{"formula": "Hf3Mo2Pd", "sg": "Cmmm", "case": "(010) surface, 6.9 Å film", "xc": "HISS", "theoretical bandgap [eV]": 0.0}